Calculated properties

individual magnesium atom on otherwise adsorbate-free W₂N(001) with a tetragonal β-Mo₂N-type lattice | RPBE (remark: the same calculation in r2SCAN+rVV10 missed its lab check on barriers; the surface is metastable, as it has a lower form) | activation energy for adatom hopping along the easiest direction: 0.424 eV
single Co adatom on 1 ML pseudomorphic Zn/Cu(111) | DFT (PBEsol) (remark: not checked against measurements; the added element's arrangement is assumed) | activation energy for adatom hopping along the easiest direction: 0.062 eV
a single Ru adatom on Mo(110) with Zn in a quarter of its top layer | r2SCAN+rVV10 (remark: not checked against measurements; the added element's arrangement is assumed) | activation energy for adatom hopping along the easiest direction: 1.192 eV | exchange diffusion barrier with a surface atom: 1.002 eV
single Ir atom adsorbed on the W(110) surface at a biaxial tensile strain of 1.5% | RPBE (remark: not checked against measurements) | activation energy for adatom hopping along the easiest direction: 0.802 eV
Si on 1L 1T-HfS₂ (one adsorbed atom) | DFT (PBEsol) (remark: the same calculation in r2SCAN+rVV10 missed its lab check on barriers) | activation energy for adatom hopping along the easiest direction: 0.583 eV
adsorbed O monomer on clean θ-TaN(0001) (Ta-terminated) | r2SCAN+rVV10 (remark: this method missed its lab check on barriers; the program warned about an electronic state; the slab's magnetism may be an artefact) | activation energy for adatom hopping along the easiest direction: 0.794 eV
Ir/Ta(100) (single adatom) | DFT (PBEsol) (remark: the same calculation in r2SCAN+rVV10 missed its lab check on barriers) | activation energy for adatom hopping along the easiest direction: 2.331 eV | exchange diffusion barrier with a surface atom: 1.961 eV
isolated Ge adatom on the bare TiN(100) surface | RPBE (remark: the same calculation in r2SCAN+rVV10 missed its lab check on barriers; the program warned about an electronic state) | activation energy for adatom hopping along the easiest direction: 0.695 eV